{"compound": "FePb2", "space_group": "I4/mcm", "method": "PET-OMat-S (machine-learned potential)", "bulk modulus B0 [GPa]": 48}
{"compound": "BaAgBiS3", "space_group": "P21/m", "method": "PET-MAD-S 1.6 (machine-learned potential)", "bulk modulus B0 [GPa]": 42}
{"compound": "ordered Lu2Si0.5Ge1.5O7", "space_group": "R-3m, No. 166", "method": "PBEsol", "bulk modulus B0 [GPa]": 221}
{"compound": "ZnSr2SbAs", "space_group": "Cmc21, No. 36", "method": "PET-OMat-S+D3(BJ) (machine-learned potential)", "bulk modulus B0 [GPa]": 37}
{"compound": "PtPd3Zn2Si4", "space_group": "C2, No. 5", "method": "PET-OMat-S (machine-learned potential)", "bulk modulus B0 [GPa]": 122}
{"compound": "Rb4AlGa3Si2Ge2", "space_group": "Imm2", "method": "PBEsol", "bulk modulus B0 [GPa]": 31}
{"compound": "Sr2TeI2", "space_group": "P-3m1, No. 164", "method": "LDA", "bulk modulus B0 [GPa]": 20}
{"compound": "SbNO", "space_group": "I212121, No. 24", "method": "PBEsol", "bulk modulus B0 [GPa]": 21}